{"formula": "BaSr2SnC", "sg": "P4/mmm", "xc": "r²SCAN", "ΔEf [eV/atom]": -0.10}
{"formula": "Hg4Al", "sg": "Immm, No. 71", "xc": "PBEsol", "ΔEf [eV/atom]": 0.07}
{"formula": "IrCo4", "sg": "I4/m, No. 87", "xc": "r²SCAN", "ΔEf [eV/atom]": 0.00}
{"formula": "SnZn3Se2Te2", "sg": "Amm2, No. 38", "xc": "PET-OMAD-S (machine-learned potential)", "ΔEf [eV/atom]": -0.40}